Simulation summary

| crystal | symmetry | system | measured | theory | remark | result |
|---|---|---|---|---|---|---|
| SnS2 | P21/c | - | SnS2 (CdI2 type (C6), P-3m1): smallest direct gap 2.88 eV (direct transition, optical absorption) | r²SCAN+rVV10 | - | calculated direct band gap 2.386 eV |
| zirconium bismuth antimonide (Zr3Bi2Sb) | Cmcm, orthorhombic | ε_[010] = -3%, uniaxial | - | hybrid DFT (HSE06) | - | calculated band-gap energy 0.00 eV |
| niobium selenide (Nb2Se3) | P21/m, monoclinic | - | - | optB88-vdW | - | density of states within about 0.2 eV of the Fermi energy 0.505 states/eV per atom |
| InNi5 | P-62m | - | - | MACE-MPA-0 (machine-learned potential) | - | formation energy 0.00 eV per atom |
| InAl3SbAs3 | P3m1, trigonal | - | - | DFT (PBEsol) | - | incompressibility 62 GPa |
| Lu4NO3 | Pm-3m, cubic | - | - | vdW-DF-C09 | - | calculated band-gap energy 0.00 eV |
| ruthenium palladium antimonide (RuPdSb) | F-43m, cubic | - | - | hybrid DFT (HSE06) | - | elastic stiffness c44 57.53 GPa; Poisson's ratio ν_H in the Hill approximation 0.346; v_L (polycrystal) 4.952 km/s; transverse elastic wave velocity in the polycrystal 2.402 km/s; Debye temperature from elastic constants 305.8 K |
| uranium silver phosphide (UAgP2) | I4/mmm, tetragonal | - | - | DFT (PBEsol) | - | mean atomic volume 17.3 Å^3/atom |
| AuCu3 intermetallic | I4/mmm, tetragonal | ε_[001] = +3%, uniaxial | - | DFT (r2SCAN) | - | mean transverse strain ε_trans -1.178 % |
| Ru2FeAl intermetallic | Fm-3m, cubic | biaxial ε_∥ = -1.6%, (110) plane | - | TM | not the ground state | density of states within about 0.2 eV of the Fermi energy 0.637 states/eV per atom; ⟨v_F⟩ 3.240 10⁵ m/s; spin polarization P close to the Fermi level 71.49 %; largest atomic spin magnetic moment 2.638 μB |
| PSeCl | P21/m | - | - | r²SCAN+D3(BJ) | doubtful: it relaxed to a cell whose proportions differ from the given one's by over 8% | directional harmonic mean hole mass ⟨1/m_h*⟩⁻¹ 1.150 m_e; median energy of optical excitations 4.263 eV |
| calcium iridium indium silicide (Ca2Ir4InSi3) | P-4m2, tetragonal | - | - | SevenNet-l3i5 (machine-learned potential) | without LO-TO splitting | top zone-centre optical mode 417 cm⁻¹ |
| InLaGe2O7 | C2/m, monoclinic | - | - | MACE-MPA-0 (machine-learned potential) | - | formation energy -2.28 eV per atom |
| hafnium tantalum tungsten germanide (HfTaW2Ge2) | P4mm, tetragonal | - | - | vdW-DF-cx | - | mean atomic volume 16.5 Å^3/atom |
| YZn4Ga2 intermetallic | Cmmm, orthorhombic | at 5 GPa | - | hybrid DFT (HSE06) | - | calculated band-gap energy 0.00 eV |
| Nb5Mn4Co intermetallic | P4/mmm, tetragonal | - | - | PET-OMat-S (machine-learned potential) | - | incompressibility 197 GPa |
| Zr4NiCu | I422 | - | - | OFR2 | - | mean atomic volume 18.2 Å^3/atom |
| Gd2Co2B3C | P1 | at 3 GPa | - | DFT (PBEsol) | - | density of states within about 0.2 eV of the Fermi energy 0.612 states/eV per atom; spin polarization P close to the Fermi level -4.77 %; largest atomic spin magnetic moment 6.932 μB |
| zirconium platinum iridium silicide (Zr2PtIr3Si4) | P-4m2, tetragonal | - | - | DFT (PBEsol) | - | elastic stiffness c33 287.1 GPa; elastic stiffness c44 73.53 GPa; Poisson's ratio ν_H in the Hill approximation 0.370; v_L (polycrystal) 5.178 km/s; transverse elastic wave velocity in the polycrystal 2.351 km/s; Debye temperature from elastic constants 315.8 K |
| uranium arsenide (UAs2) | Pnma, orthorhombic | biaxial ε_∥ = +3.6%, (100) plane | unstrained UAs2 (P4/nmm): ordered moment 1.61 μB (for U, neutron diffraction) | DFT (r2SCAN) | - | density of states within about 0.4 eV of the Fermi energy 0.742 states/eV per atom; spin polarization P close to the Fermi level 82.32 %; largest atomic spin magnetic moment 2.065 μB |
| Ag2Fe2TiSe6 | P-31m | - | - | DFT (r2SCAN) | - | density of states within about 0.4 eV of the Fermi energy 0.726 states/eV per atom; spin polarization P close to the Fermi level -14.62 %; largest atomic spin magnetic moment 2.674 μB |
| beryllium arsenide (BeAs2) | C2/c, monoclinic | at 4 GPa | - | revTPSS | - | mean atomic volume 18.1 Å^3/atom |
| AgIrPt4Al8 intermetallic | P2/m, monoclinic | - | - | HSE03 | - | calculated band-gap energy 0.00 eV |
| magnesium scandium nitride (MgSc2N) | P63/mmc, hexagonal | - | - | MS1 | - | density of states within about 0.2 eV of the Fermi energy 0.902 states/eV per atom |